DFT results

Formula  Space group  Theory  Calculated bandgap [eV]
GeSb4S7  P-3m1  WC  0.36